Computed values

transition-state theory on HSE06-D3(BJ)//r2SCAN+rVV10 predicts that (dimethylamino)trimethylsilane adsorbed on Al₂O₃ (amorphous, 7.2 surface F per nm²) (10 Pa gas pressure, 1.11 nm² cell) (remark: not checked against measurements; one patch of a glass that a learned potential made; the slab has a lower form) has a log10 of the equilibrium fractional coverage by the intact molecule at 250 °C, ignoring reactions of 0.0.
r²SCAN predicts that interstitial oxygen in amorphous indium zinc oxide (In:Zn = 1:3) (at a site where it rests at charge 0 as a peroxide ion, with O bonded to Zn at 2.08 Å, In at 2.27 Å, and O bonded to Zn at 2.02 Å, Zn at 2.02 Å, Zn at 2.05 Å) (remark: a learned potential made the glass; not checked against measurements, and a related check on crystals missed; one site in one model; includes a lasting rearrangement of the glass) has a transition level ε(0/2-) measured from the VBM of 0.39 eV.